Computed values

An In atom (neighbours O at 2.07, 2.10, 2.15, 2.15 and 2.23 Å; nearest metal Zn at 2.94 Å; 2.32 Å from the defect) at an O vacancy (charge +2; the missing O was bonded to 3 In and 1 Ga; nearest metals In at 2.3 Å, In at 2.3 Å, Ga at 2.5 Å, In at 2.6 Å and In at 3.4 Å) in non-crystalline In–Ga–Zn oxide with [In]:[Ga]:[Zn] = 5:1:3 was studied in HSE06 ΔSCF on r2SCAN geometries (remark: not checked against measurements; a learned potential made the glass; without the cell's charged background, about 0.2 eV higher per unit of positive charge), where its In 3d binding energy relative to the average for indium in the defect-free film equals 0.29 eV.